{"compound": "perovskite LaInO3", "system": "Rh_{In}, 1 in 8", "method": "optB88-vdW", "remark": "doubtful: it includes the strain energy of another functional's geometry", "energy of substitution [eV]": 1.95}
{"compound": "L12 AuCu3", "system": "Ni_{Au}, 1 in 8", "method": "r2SCAN", "remark": "doubtful", "energy of substitution [eV]": 0.29}
{"compound": "calcium antimonide (CaSb2)", "space_group": "Fddd", "system": "Bi_{Sb} (next to 4 Ca and 8 Sb), 1 in 16", "method": "rev-vdW-DF2", "remark": "doubtful: it includes the strain energy of another functional's geometry", "energy of substitution [eV]": 0.10}
{"compound": "Ba-Ir compound BaIr", "space_group": "P63/mmc", "system": "Pt_{Ir} (site 1 of 2), 1 in 16", "method": "HSE06", "remark": "doubtful: the cell isn't fully relaxed", "energy of substitution [eV]": -1.70}
{"compound": "TiAl3-type TaPd3", "system": "Fe_{Pd} (site 1 of 2), 1 in 27", "method": "PET-OMat-S (machine-learned potential)", "energy of substitution [eV]": 1.02}
{"compound": "ZrPdNiSn", "space_group": "F-43m", "system": "Nb substituting for Zr, 1 in 8", "method": "SOGGA", "remark": "doubtful: it includes the strain energy of another functional's geometry", "energy of substitution [eV]": 1.42}
{"compound": "Sn2GeSi3N8", "space_group": "C2/m", "system": "In substituting for Si (6-fold site), 1 in 6", "method": "PBEsol+D3", "remark": "doubtful: it includes the strain energy of another functional's geometry", "energy of substitution [eV]": 3.75}
{"compound": "thallium zirconium sulfide (Tl4ZrS4)", "space_group": "C2/m", "system": "Cs_{Tl} (4-fold site), 1 in 12", "method": "rVV10", "energy of substitution [eV]": -1.31}